1. ScTaCo2Sb2 [Pmn21, No. 31], p-type carriers: r²SCAN + SOC (remark: The undoped crystal's own electrons and holes change the coefficient by 10 μV/K or more up to 10¹⁹ per cm³ at 900 K, and the second set's often at heavier doping and lower temperature too. Those values hang on the gap, and on giving electrons and holes the same relaxation time. HSE06 gives these bands a gap of 1.21 eV) thermopower at 900 K for a doping level of 1e+18 cm⁻³ 102 μV/K, thermopower at 900 K for a doping level of 1e+19 cm⁻³ 512 μV/K, thermopower at 900 K for a doping level of 1e+20 cm⁻³ 352 μV/K, thermopower at 900 K for a doping level of 1e+21 cm⁻³ 187 μV/K
2. Nb2P4O15 [P21], holes: HSE06 + SOC (remark: The holes are so heavy that they may hop rather than move in bands, which the calculation assumes) thermopower at 300 K for a doping level of 1e+18 cm⁻³ 756 μV/K, thermopower at 300 K for a doping level of 1e+19 cm⁻³ 557 μV/K, thermopower at 300 K for a doping level of 1e+20 cm⁻³ 358 μV/K, thermopower at 300 K for a doping level of 1e+21 cm⁻³ 153 μV/K
3. lithium zinc fluorosulphate (LiZn(SO4)F) [Pnma, No. 62]: r2SCAN ΔH_f -2.0 eV per atom
4. Zr4O5N2 [I4cm, No. 108]: r2SCAN (remark: without LO-TO splitting) highest phonon wavenumber at q = 0 (without LO–TO splitting) 762 1/cm
5. La2NSeF [C2/m], electrons: HSE06 + SOC thermopower at 900 K for a doping level of 1e+18 cm⁻³ -711 μV/K, thermopower at 900 K for a doping level of 1e+19 cm⁻³ -513 μV/K, thermopower at 900 K for a doping level of 1e+20 cm⁻³ -318 μV/K, thermopower at 900 K for a doping level of 1e+21 cm⁻³ -143 μV/K
6. Sr6YCr(BO3)6 [R-3, No. 148], at 300 K: r²SCAN+U median mean free path of heat-carrying phonons 24 nm, median group velocity v_g of the heat carriers 3.0 km/s, median lifetime of heat-carrying phonons 6.0 ps
7. Sr4BiO7 [P21, No. 4]: r²SCAN and HSE06 (remark: signs depend on the cell's orientation) e34 coefficient -0.04 C/m², e36 coefficient -0.08 C/m²
8. Y2MoO3(SeO3)3 [P-1, No. 2]: r2SCAN electron polaron coupling constant α 6.93, valence-band Fröhlich constant 5.66, mean longitudinal optical phonon energy 62 meV
9. Zn2VN3 [Cmc21, No. 36]: r2SCAN max. polar LO freq. 872 1/cm
10. AgAl5Te8 [P-42m, No. 111]: r²SCAN + SOC (remark: The undoped crystal's own electrons and holes change the coefficient by 10 μV/K or more up to 10¹⁸ per cm³ at 900 K, and the second set's often at heavier doping and lower temperature too. Those values hang on the gap, and on giving electrons and holes the same relaxation time. r2SCAN usually makes a gap too narrow. HSE06 gives these bands a gap of 1.63 eV) 900 K intrinsic carrier concentration 7.4e+16 cm⁻³
11. KAgCO3 [Ibca]: r2SCAN max. polar LO freq. 1559 1/cm
12. TlScS2 [P63/mmc, No. 194]: r2SCAN minimum Sc–S interatomic distance 2.60 Å, minimum Tl–S interatomic distance 3.19 Å
13. lanthanum polyphosphate (LaP3O9) [C2221, No. 20]: r2SCAN E above hull 0.0 meV atom⁻¹, E_coh 5.78 eV per atom, theoretical density 3.42 g/cm^3 [measured: LaP3O9 (amorphous): density 3.26 g/cm³ (melt-quenched glass)]
14. ZrAsO4 [Cm]: r2SCAN elastic constant C46 -11.1 GPa
15. Y5Ir2O12 [C2/m]: PBEsol+U (remark: has imaginary modes) high-frequency dielectric constant 21.8, optical index n 4.66, optical birefringence 5.044, R (below E_g) 0.419, electronic polarizability 51.6 Å³ per formula unit, max. polar LO freq. 683 1/cm
16. ordered BeTe0.5Se0.5 [P-4m2, No. 115], at 300 K: r2SCAN frequency at 50% cumulative lattice thermal conductivity 78 1/cm, frequency at 90% cumulative lattice thermal conductivity 143 1/cm
17. chalcopyrite AgAlS2 [I-42d], holes: HSE06 + SOC thermopower at 600 K for a doping level of 1e+18 cm⁻³ 799 μV/K, thermopower at 600 K for a doping level of 1e+19 cm⁻³ 600 μV/K, thermopower at 600 K for a doping level of 1e+20 cm⁻³ 402 μV/K, thermopower at 600 K for a doping level of 1e+21 cm⁻³ 202 μV/K
18. MnN2F2 [C2/m]: r²SCAN+rVV10 (remark: without LO-TO splitting) highest phonon wavenumber at q = 0 (without LO–TO splitting) 2409 1/cm
19. SrAuF4 [I4/mcm, No. 140], at 300 K: r2SCAN third-order force as a percentage of the second-order force for classical thermal displacements 24, four-phonon share of heat-carrying phonon scattering in per cent 10, 100 × κ_C/(κ_P + κ_C) 7
20. CsCa(NO2)3 [R3, No. 146]: r2SCAN maximum thickness-shear-mode (TSM) coupling coefficient k² 0.7 %, largest effective e_31 of a substrate-clamped film 0.09 C/m², maximum harvesting FOM (e_31,f)²/(ε_0ε_r) 0.2 GPa
21. Zn2P2Se6 [R-3]: r²SCAN and r²SCAN+rVV10 high-frequency dielectric constant 7.71, lattice contribution to the permittivity ε_latt 7.94, optical index n 2.78, optical birefringence 0.711, R (below E_g) 0.221, electronic polarizability 37.6 Å³ per formula unit
22. Sr4(CN2)N2 [Pnma, No. 62], negative charge carriers (e⁻): HSE06 + SOC peak thermoelectric power factor per relaxation time at 300 K 2.7 ×10¹⁰ W/(m K² s), peak thermoelectric power factor per relaxation time at 600 K 7.4 ×10¹⁰ W/(m K² s), peak thermoelectric power factor per relaxation time at 900 K 12 ×10¹⁰ W/(m K² s)
23. NdP3O9·3H2O [P-6]: r2SCAN maximum thickness-shear-mode (TSM) coupling coefficient k² 2.3 %, largest effective e_31 of a substrate-clamped film 0.22 C/m², maximum harvesting FOM (e_31,f)²/(ε_0ε_r) 0.87 GPa
24. NdPdAs [P63/mmc]: HSE06 300 K intrinsic carrier concentration 4.7e+20 cm⁻³, 600 K intrinsic carrier concentration 5.3e+20 cm⁻³, 900 K intrinsic carrier concentration 6.1e+20 cm⁻³
25. Cs3SiF7 [P4/mbm]: r2SCAN max. polar LO freq. 765 1/cm
26. ZnScCrS4 [Imma, No. 74], at 300 K: r2SCAN median mean free path of heat-carrying phonons 190 nm, median group velocity v_g of the heat carriers 3.2 km/s, median lifetime of heat-carrying phonons 43 ps
27. RbScS2 [R-3m, No. 166], p-type carriers: HSE06 + SOC thermopower at 600 K for a doping level of 1e+18 cm⁻³ 634 μV/K, thermopower at 600 K for a doping level of 1e+19 cm⁻³ 437 μV/K, thermopower at 600 K for a doping level of 1e+20 cm⁻³ 247 μV/K, thermopower at 600 K for a doping level of 1e+21 cm⁻³ 80 μV/K
28. YPSe3S [P-1, No. 2]: r²SCAN+rVV10 vibrational free energy F_vib at T = 50 K 36 meV atom⁻¹, vibrational free energy F_vib at T = 100 K 32 meV atom⁻¹, vibrational free energy F_vib at T = 200 K 12 meV atom⁻¹, vibrational free energy F_vib at T = 298 K -18 meV atom⁻¹, vibrational free energy F_vib at T = 600 K -151 meV atom⁻¹, vibrational free energy F_vib at T = 1000 K -387 meV atom⁻¹
29. LaYS2F2 [P4mm, No. 99], p-type carriers: r²SCAN + SOC maximum S²σ/τ at 300 K for abs(S) ≥ 100 μV/K 13 ×10¹⁰ W/(m K² s)
30. silver tetrathioarsenate (Ag3AsS4) [P-43n, No. 218]: r2SCAN (remark: has imaginary modes) min. phonon freq. (imag. as negative) -15 1/cm, highest phonon frequency ω_max 401 1/cm, frequency of the highest longitudinal optical (LO) mode at the Γ point 401 1/cm
31. CuAlOSe [P4/nmm, No. 129], negative charge carriers (e⁻): HSE06 + SOC peak thermoelectric power factor per relaxation time at 300 K 3.7 ×10¹⁰ W/(m K² s), peak thermoelectric power factor per relaxation time at 600 K 10 ×10¹⁰ W/(m K² s), peak thermoelectric power factor per relaxation time at 900 K 10 ×10¹⁰ W/(m K² s)
32. ErS2 [P21/c, No. 14], at 300 K: r2SCAN a-axis phonon thermal conductivity κ_ph 2.5 W/(m K), phonon thermal conductivity along b 2.8 W/(m K), c-axis lattice thermal conductivity 2.6 W/(m K)